## gas-phase ligand-exchange TS for WH₂(O)F₂ + BH₃ → WH₃(O)F + BH₂F, singlet pathway, elementary step 2 of 2
ωB97X-D3(BJ) results
W-F bond length (bond that breaks during the reaction): 2.15 Å
W–F Mayer BO (bond cleaved in the reaction): 0.34
B-H bond length (bond that breaks during the reaction): 1.34 Å
B–H Mayer BO (bond cleaved in the reaction): 0.50
W–H distance (bond formed in the reaction): 1.84 Å
Mayer bond order of the W–H bond formed in the reaction: 0.45

## the gas-phase protolysis WO(CH3O)2F2 + CH3OH → WO(CH3O)3F + HF
ωB97X-D3(BJ) results
d(W-F) for the reacting bond of reactant 1: 1.89 Å
Mayer bond index for the W-F bond that reacts in the first reactant: 0.93
q_Hirshfeld(W) in the first reactant: 0.92 e
reacting H-O bond distance in reactant 2: 0.96 Å
Mayer bond order of the reacting H-O bond in the second reactant: 0.98